| Crystal | Symmetry | Method | Result | measured |
|---|---|---|---|---|
| Ba(NO2)2·H2O | P65 | DFT (r2SCAN) | stiffness matrix element C11 60.6 GPa; stiffness matrix element C12 30.0 GPa; stiffness matrix element C13 16.5 GPa; stiffness matrix element C33 33.0 GPa; stiffness matrix element C44 12.9 GPa | C11 54.2 GPa (single crystal), C12 27.5 GPa (single crystal), C13 17.8 GPa (single crystal), C33 29.9 GPa (single crystal), C44 11.2 GPa (single crystal) |
| manganese thiochromite (MnCr2S4) | C2/m, no. 12 | DFT (r2SCAN) | stiffness matrix element C46 -12.4 GPa | - |
| glycine sodium nitrate (Na(C2H5O2N)(NO3)) | Cc, no. 9 | DFT (r2SCAN) | stiffness matrix element C11 29.3 GPa; stiffness matrix element C12 20.5 GPa; stiffness matrix element C13 16.8 GPa; stiffness matrix element C22 59.5 GPa; stiffness matrix element C23 15.9 GPa; stiffness matrix element C33 27.4 GPa | - |
| Nb2 Ru3 Zn1 | Cmmm, no. 65 | DFT (r2SCAN) | stiffness matrix element C44 111 GPa; stiffness matrix element C55 109 GPa; stiffness matrix element C66 105 GPa | - |
| Cl2 Fe1 O2 Sn2 | C2/m, no. 12 | r2SCAN+U+rVV10 | stiffness matrix element C44 14.0 GPa; stiffness matrix element C55 12.2 GPa; stiffness matrix element C66 34.0 GPa; stiffness matrix element C15 -0.9 GPa; stiffness matrix element C25 -2.6 GPa; stiffness matrix element C35 -1.8 GPa | - |
| Bi4 Cu3 La3 | I-43d, no. 220 | r2SCAN+rVV10 | stiffness matrix element C11 134 GPa; stiffness matrix element C12 38.8 GPa; stiffness matrix element C44 47.1 GPa | - |
| Ga2 Ni6 Tm3 | Im-3m, no. 229 | DFT (r2SCAN) | stiffness matrix element C11 179 GPa; stiffness matrix element C12 87.5 GPa; stiffness matrix element C44 77.9 GPa | - |
| Ba5Eu8Zn4O21 | I4/m | DFT (r2SCAN) | stiffness matrix element C11 206 GPa; stiffness matrix element C12 76.0 GPa; stiffness matrix element C13 70.0 GPa; stiffness matrix element C33 250 GPa; stiffness matrix element C44 37.8 GPa; stiffness matrix element C66 56.0 GPa | - |
| As2 Co2 Cu1 O8 | P-1, no. 2 | r2SCAN+U | stiffness matrix element C44 42.9 GPa; stiffness matrix element C55 35.8 GPa; stiffness matrix element C66 53.3 GPa; stiffness matrix element C14 -13.6 GPa; stiffness matrix element C15 32.3 GPa; stiffness matrix element C16 -2.0 GPa | - |
| CuRhVS4 | Imma | DFT (r2SCAN) | stiffness matrix element C44 40.6 GPa; stiffness matrix element C55 36.9 GPa; stiffness matrix element C66 36.2 GPa | - |
| As2 O9 Te2 | Cc, no. 9 | DFT (r2SCAN) | stiffness matrix element C46 5.9 GPa | - |
| N3 Sn2 Ti5 | R-3m, no. 166 | DFT (r2SCAN) | stiffness matrix element C11 260 GPa; stiffness matrix element C12 77.9 GPa; stiffness matrix element C13 135 GPa; stiffness matrix element C33 292 GPa; stiffness matrix element C44 99.9 GPa; stiffness matrix element C14 -2.4 GPa | - |
| Co5 P3 Sc1 | Pnma, no. 62 | DFT (r2SCAN) | stiffness matrix element C11 370 GPa; stiffness matrix element C12 137 GPa; stiffness matrix element C13 144 GPa; stiffness matrix element C22 341 GPa; stiffness matrix element C23 135 GPa; stiffness matrix element C33 394 GPa | - |
| Al8 Au3 Ca3 | C2/m, no. 12 | DFT (r2SCAN) | stiffness matrix element C46 -9.9 GPa | - |
| Ga2 Ni1 O6 V1 | C2/c, no. 15 | r2SCAN+U | stiffness matrix element C46 11.3 GPa | - |
| C13H19NO3 | P21 | r2SCAN+rVV10 | stiffness matrix element C44 10.4 GPa; stiffness matrix element C55 10.1 GPa; stiffness matrix element C66 8.5 GPa; stiffness matrix element C15 4.6 GPa; stiffness matrix element C25 1.0 GPa; stiffness matrix element C35 6.5 GPa | - |
| LaAsTe | Pnma | r2SCAN+rVV10 | stiffness matrix element C11 105 GPa; stiffness matrix element C12 47.7 GPa; stiffness matrix element C13 41.7 GPa; stiffness matrix element C22 116 GPa; stiffness matrix element C23 34.4 GPa; stiffness matrix element C33 106 GPa | - |
| C4H8N10O2 | P-1 | r2SCAN+rVV10 | stiffness matrix element C24 -7.4 GPa; stiffness matrix element C25 -8.3 GPa; stiffness matrix element C26 16.1 GPa; stiffness matrix element C34 -13.7 GPa; stiffness matrix element C35 -32.3 GPa; stiffness matrix element C36 17.7 GPa | - |
| Eu1 Tl3 | P63/mmc, no. 194 | DFT (r2SCAN) | stiffness matrix element C11 42.3 GPa; stiffness matrix element C12 32.2 GPa; stiffness matrix element C13 32.5 GPa; stiffness matrix element C33 59.9 GPa; stiffness matrix element C44 12.9 GPa | - |
| Fe2 Pd3 | I4/mmm, no. 139 | DFT (r2SCAN) | stiffness matrix element C11 291 GPa; stiffness matrix element C12 94.9 GPa; stiffness matrix element C13 146 GPa; stiffness matrix element C33 252 GPa; stiffness matrix element C44 85.9 GPa; stiffness matrix element C66 34.6 GPa | - |
| Fe3Rh2Ir4 | C2/m | DFT (r2SCAN) | stiffness matrix element C46 1.7 GPa | - |
| P5 Rb1 | Pmc21, no. 26 | r2SCAN+rVV10 | stiffness matrix element C11 127 GPa; stiffness matrix element C12 7.0 GPa; stiffness matrix element C13 2.9 GPa; stiffness matrix element C22 39.0 GPa; stiffness matrix element C23 12.4 GPa; stiffness matrix element C33 42.2 GPa | - |
| Cu2 Fe2 Ge4 O13 | P21/m, no. 11 | r2SCAN+U | stiffness matrix element C46 1.6 GPa | - |
| Co1 Mn2 O6 Ti1 | R3, no. 146 | r2SCAN+U | stiffness matrix element C15 2.7 GPa | - |